r²SCAN on HSE06 geometries run on monoclinic ZrO2 in P21/c, Ge on Zr's site next to interstitial O, charge +1, spin 1/2, about C1 symmetry, nucleus: Zr with 8 O at 2.05 to 2.84 Å, 2.84 Å from the atom with the most spin (remark: the isotropic part is numerically unsure by about 3 MHz; the isotropic part lacks core polarization; in a test radical the isotropic part was over 25% off the all-electron value) finished: isotropic ⁹¹Zr hyperfine coupling a = 3.37 MHz